Calculated properties

Within r2SCAN+rVV10, a vertical stack of monolayer WSe2 (top) and polar monolayer CuBiP2Se6 (bottom) (2×2 WSe2 on the Cu-free side of a 1×1 polar layer, the latter strained to match with its dipole pointing away from the interface) (remark: not checked against measurements) is found to have a VBO (WSe2 − polar layer) of 0.680 eV, a WSe2 VBM vs. vacuum below the polar layer of -5.071 eV, an E_CBM(WSe2) − E_CBM(polar layer) of 0.699 eV and a WSe2 conduction band edge position versus the vacuum level outside the polar layer's bottom surface of -3.377 eV.